{"compound": "gas-phase ligand exchange SiCl4 + Al(N(CH3)2)3 → SiCl3N(CH3)2 + Al(N(CH3)2)2Cl", "method": "ωB97X-D3(BJ)", "activation entropy at 298 K and 1 bar (from separated reactants, singlet path) [J/(mol K)]": -176.8, "zero-point contribution to the activation enthalpy (from separated reactants, singlet path) [kJ/mol]": 3.7}
{"compound": "surface reaction Al(CH3)F_ads → Al(CH3)_ads + F_ads on single-crystal W(110)", "method": "harmonic transition-state theory on rev-vdW-DF2", "remark": "this method missed its lab check on barriers", "log10 of the forward rate constant in s⁻¹ (200 °C)": 8.5, "log10 of the forward rate constant in s⁻¹ (300 °C)": 9.3, "log10 of the forward rate constant in s⁻¹ (400 °C)": 9.9, "log10 of the backward rate constant in s⁻¹ (300 °C, per site at unit coverages)": 10.8}
{"compound": "wurtzite Al0.67Sc0.33N with Mg on 8.33% of the cation sites and Si on 8.33% of the cation sites", "system": "stress-free, one quasi-random Al24Sc16Si4Mg4N48 cell", "method": "r²SCAN+rVV10", "mean Born effective charge of Mg (perpendicular to c) [e]": 1.86, "mean Born effective charge of Mg (along c) [e]": 2.02, "mean Born effective charge of N (perpendicular to c) [e]": -2.75, "mean Born effective charge of N (along c) [e]": -2.91}
{"compound": "bare (100)-oriented silicon surface with asymmetric dimers in a primitive (2×2) pattern", "system": "F atom (bonded to Si of the surface; one of 3 alike) of reacted ClF3 (split into Cl (on Si) and 3 × F (on Si)), adsorbate coverage of 0.85 per nm²", "method": "r²SCAN+rVV10", "remark": "other products may be lower", "bond length F-Si (to the surface) [Å]": 1.61, "height above the adsorbate-free surface's top heavy atom [Å]": 1.2}
{"compound": "BaZnPb", "space_group": "P6_3/mmc, hexagonal", "system": "structure optimized with r2SCAN", "method": "r²SCAN+SOC", "product ρλ of resistivity and mean free path (constant mean free path, along a) [×10⁻¹⁶ Ω m²]": 100, "product ρλ of resistivity and mean free path (constant mean free path, along c) [×10⁻¹⁶ Ω m²]": 191, "product ρλ of resistivity and mean free path (constant mean free path, from the conductivity's mean over directions) [×10⁻¹⁶ Ω m²]": 119}
{"compound": "otherwise clean silicon (001)-(2×1) surface", "system": "reaction H* + H* → H2(g) (recombinative desorption) at the two atoms of one dimer (Si-H and C-H), lateral cell area of 2.36 nm²", "method": "r²SCAN+rVV10", "H-H distance at the transition state (a bond that the reaction forms) [Å]": 0.91, "Si-H distance at the transition state (a bond that the reaction breaks) [Å]": 1.74, "C-H distance at the transition state (a bond that the reaction breaks) [Å]": 1.79, "lower bound on the transition state's imaginary frequency [cm-1]": 987}
{"compound": "Si/Ti-terminated C54-TiSi2(131) with one Si atom 2.8 Å below the surface replaced by O", "system": "oxygen atom shifts off its nominal site on relaxing, crystal axes a < b < c", "method": "BEEF-vdW on rescaled rev-vdW-DF2 geometries", "remark": "the same calculation in rev-vdW-DF2 missed its lab check on pure metals", "substitution energy (O taken from gaseous H2O minus H2, Si returned to solid Si) [eV]": 1.63, "segregation energy (from the like site 4.6 Å deep, negative if this site is favored) [eV]": -0.34}
{"compound": "Ca and Ge co-doped wurtzite GaN (16.7% and 16.7% of cation sites, respectively)", "system": "stress-free, Ga32Ca8Ge8N48 SQS supercell, one configuration", "method": "DFT-LDA", "remark": "the same calculation in HSE06 missed its lab check", "calculated band gap (counting any defect levels) [eV]": 1.1}
{"compound": "polar orthorhombic Pca2₁ ZrO2 with Y on an Zr site paired with a vacant O site at the 180° domain wall on (100)", "system": "with the tetragonal pattern reversed and the polar layers in register, charge +1, defect at (0, 0, 0) and (0.25, -0.25, 0.25) of the non-polar parent's cell, 3-fold O site, one defect per 51 Å² of wall", "method": "LDA on r²SCAN+rVV10 geometries", "remark": "not checked against measurements; the defect changes its form as the wall passes; uncorrected for its images' field, which can attract the wall", "size of its energy difference between the two domains [eV]": 0.005}
{"compound": "gaseous CuCl(OH2)", "system": "name: aquachlorocopper", "method": "B2GP-PLYP-D3(BJ)//ωB97X-D3(BJ)", "remark": "not checked against measurements; the double hybrid and the other functionals disagree", "adiabatic ionization energy [eV]": 9.95}
{"compound": "gaseous CH2I2", "system": "name: diiodomethane", "method": "CCSD(T)//ωB97X-D3(BJ)", "remark": "not checked against measurements", "adiabatic ionization energy (the cation is rearranged) [eV]": 9.11, "vertical electron affinity [eV]": 0.19, "adiabatic electron affinity (the anion is in loosely held pieces) [eV]": 1.13}
{"compound": "reaction CHFClBr(g) → CHClBr(g) + F(g)", "method": "CCSD(T)//ωB97X-D3(BJ)", "remark": "not checked against measurements", "bond dissociation energy at 0 K [eV]": 4.60}